Simulation summary

* dissociation of Al(CH3)2Cl* into Al(CH3)Cl* and CH3* on the Al-terminated Al3Ta(110) slab precovered by CH3O at 8.6 per nm², 1.4 nm² cell: optB88-vdW//rev-vdW-DF2 (remark: the same calculation in rev-vdW-DF2 missed its lab check on clean surfaces' barriers; an adsorbed state may be short-lived; the layer has a lower arrangement that the search missed; the surface itself rearranges; the layer rearranges into a higher form than its reference, and a lower one may exist) activation energy from the adsorbed reactant 1.49 eV